Computed values

When gaseous SeH(NMe2) is calculated with PBE0-D3(BJ), the dipole moment is 1.41 D, the HOMO level is -6.68 eV, the calculated E_LUMO − E_HOMO is 6.30 eV, the E_ZPE is 236.0 kJ mol⁻¹, the S°(298 K) is 319 J/(mol K) and the harmonic IR peak position of the most intense band is 2967 cm⁻¹. When the band of the O-H stretch of OH bonded to Mo (one mode per cell) at the reacting site after the step O-MoCl4* + H2O + H2O → O-MoCl3(OH)* + HCl + H2O (earlier: MoCl5 binds at O-H and loses Cl as HCl) on α-cristobalite SiO2(101) with 4.9 single silanols per nm² (1.6 nm² cell) is calculated with rev-vdW-DF2 (remark: not checked against measurements; the product may have lower forms), the IR intensity per cell with the field normal to the surface is 7.9 km/mol. We ran r²SCAN+rVV10//rev-vdW-DF2 on gaseous ReC5O5 in the saturated vapor over solid Re2(CO)10 (molecular crystal, space group C2/c, 2 formula units per primitive cell) (remark: the same calculation in rev-vdW-DF2 missed its lab check on differences between like compounds; melting and decomposition are ignored) and found that its y_i at T_sat(1 Torr) is 4.7e-10. When the gas-phase silylation Al(CH3CH(CH3)O)(CH3)2 + SiH4 → Al(CH3CH(CH3)O)(SiH3)(CH3) + CH4 is calculated with CCSD(T)//ωB97X-D3(BJ) (remark: not checked against measurements), the Δ_rH(298 K) is -1.1 kJ mol⁻¹. When the second transition state in the aqueous cleavage of the Si-H bond of SiH(SiH3)2-H (a cluster model of silicon) by water (helped by ethylenediamine) (3 further explicit waters, etchant at 1 mol/L, associative path; at this point: Si-H breaks and H transfer) is calculated with ωB97M-V/SMD//B3LYP-D4, the Si-H WBO (bond to leaving group) is 0.23, the IAO partial charge of the central Si is 0.59 e and the IAO charge q(H) of the leaving atom is -0.28 e. When the etch step (*Si)2(*SiH)CH + HCl(g) → (*Si)(*SiH)CH2 + *SiCl (HCl breaking the C-Si back bond; C in place of the reacting Si atom) on H-terminated Si(100)-(2×1) (one H per dimer atom) (simulation box with 1.18 nm² in-plane area) is calculated with HSE06-D3(BJ)//r²SCAN+rVV10 with a CCSD(T) cluster correction (remark: not checked against measurements), the energy of adsorption before reaction (negative = favourable) is -0.22 eV and the E_rxn (product minus isolated reactants) is -0.28 eV. When V on Al's site in CuAl2 (I4/mcm) is calculated with r²SCAN + defect scattering theory (remark: not checked against measurements; it's magnetic in only some functionals), the average residual resistivity per at.% over crystal directions, dilute limit is 12.6 μΩ cm per at.%, the Δρ_0,a/c in the dilute limit is 13.5 μΩ cm per at.% and the specific residual resistivity along the c axis (dilute limit) is 10.8 μΩ cm per at.%. When a single gas-phase pair of neutral Sc and Cs atoms (energetically lowest electronic state obtained) is calculated with scalar-relativistic r²SCAN, the energy of the next electron configuration found above the lowest at 0.35 Å separation is 0.97 eV, the energy of the next electron configuration found above the lowest at 0.6 Å separation is 0.66 eV, the energy of the next electron configuration found above the lowest at 1 Å separation is 0.11 eV, the energy of the next electron configuration found above the lowest at 1.1 Å separation is 0.24 eV, the energy of the next electron configuration found above the lowest at 1.3 Å separation is 0.23 eV and the energy of the next electron configuration found above the lowest at 1.4 Å separation is 0.02 eV. When a wurtzite Al₀.₆₇Sc₀.₃₃N(0001) capacitor with short-circuited Pt(111) electrodes (8 cation planes thick, ordered alloy with zigzag chains of the rarer cation, fcc Pt strained to fit the film, abrupt single-domain model, with 1/3 N removed and 1/3 O added for each outermost cation at its top interface, polarized toward the top interface) is calculated with LDA on r²SCAN+rVV10 geometries (remark: not checked against measurements; includes any change in the interface's reconstruction), the energy change from the stoichiometric interface (relative to N2 and O2 at 0 K, uncorrected) is -3.60 eV per N replaced. When the gas-phase dissociative electron attachment e⁻ + Ge(OH)(dmamp) → Ge(dmamp)⁻ (rearranged) + OH (dmamp: 1-dimethylamino-2-methyl-2-propoxo) is calculated with B2GP-PLYP-D3(BJ)//ωB97X-D3(BJ) (remark: not checked against measurements), the 0 K thermochemical threshold energy is 4.39 eV. When a gain peak (mostly the antisymmetric C-H stretch of CH3 bonded to Si) in the infrared difference spectrum (after less before, reacting groups only, field normal to the surface, 20 cm-1 line width) of the step O-H* + SiMe2(NMe2)2 → O-SiMe2(NMe2)* + HNMe2 on (1̄11) facet of monoclinic HfO₂ hydroxylated to 2.3 terminal and 2.3 bridging OH sites per nm² (computational cell 1.3 nm² in area) is calculated with r²SCAN+rVV10 (remark: not checked against measurements; the product may have lower forms), the ΔI_IR gained per cell (equal-height single line) is 10 km/mol. We ran r²SCAN+rVV10//rev-vdW-DF2 on the reaction Ta(N(CH3)2)5(NH3)* → Ta(N(CH3)2)5* + NH3* on N-terminated ε-TaN(10-11) (remark: the same calculation in rev-vdW-DF2 missed its lab check) and found that its E_a from the adsorbed reactant is 0.07 eV. We ran HSE06+rVV10 on r²SCAN+rVV10 geometries on Rh adatom on free-standing 1L 1H-WS₂ with one V_W point defect (remark: the same calculation in r2SCAN+rVV10 missed its lab check) and found that its E_ads at the most favorable site, referenced to the isolated atom, positive for binding is 8.92 eV, its saddle-point energy for permeation relative to the free atom is -4.78 eV, its energy of the lowest-energy site referenced to the adatom on the pristine sheet is -6.53 eV and its ΔE_TS for passing through the sheet (ref. adatom on pristine sheet) is -2.39 eV. We ran HSE06-D3//r²SCAN+rVV10 on AlCl3 adsorbed on bare 4H-SiC(11-20) (coverage 0.93 per nm², intact) (remark: the same calculation in r2SCAN+rVV10 missed its lab check) and found that its adsorption energy with respect to 1/2 Al₂Cl₆(g) is -3.25 eV. When the gas-phase reaction CoCp(CO) + Si(OH)2(OSiH3)2 → CoH(OSi(OH)(OSiH3)2)Cp(CO) (second reactant: a molecular model of a geminal silanol; surface modeled: silica) is calculated with r²SCAN-D4//ωB97X-D3(BJ) (remark: not checked against measurements), the Δ_rH(298 K) is -30.9 kJ mol⁻¹. We ran HSE06 (partly with r²SCAN force constants) + T-matrix and Boltzmann transport on a vacancy on the N sublattice of gallium nitride (charge state +1, free-carrier scattering neglected, defect concentration 1 × 10²⁰ cm⁻³, directionally averaged) (remark: the same calculation in r2SCAN missed its lab check on dopants that give free carriers; the defect's scattering is probably a little low; a lower structure may have been missed; this charge state may not be the stable one) and found that its k_L (T = 300 K, boundary scattering length 20 nm) is 16.2 W m-1 K-1, its k_L (T = 300 K, boundary scattering length 100 nm) is 32.1 W m-1 K-1 and its k_L (T = 300 K, boundary scattering length 1000 nm) is 52.6 W m-1 K-1.